Computed values

compound, symmetry, system, theory, remark, result
ordered Sc0.6In0.4N, C2/m, -, PBEsol, -, "polycrystalline shear modulus in the Voigt-Reuss-Hill approximation 120.9 GPa; polycrystalline Young's modulus (Hill) 301.4 GPa; νH 0.247; polycrystalline P-wave velocity 7.641 km s⁻¹; speed of sound (shear waves, polycrystal) 4.430 km s⁻¹"
CoAgCu, P3m1, "(11-20) surface, 5.3 Å film", PBEsol, not the ground state, mean nearest-neighbor separation 2.410 angstrom; vertical distance between the film's topmost and bottommost nuclei 4.311 angstrom; minimum atomic pair distance r_min 2.232 angstrom
YTh3P8 (yttrium thorium phosphide), Pm, "Se_P (site 7 of 8), 1 out of 16", PBEsol, -, substitutional energy -1.47 eV
LuNi2B2C, I4/mmm, "(100) surface, 3.4 Å film", PW91, doubtful: it includes the strain energy of another functional's geometry, specific surface energy 2.13 J/m2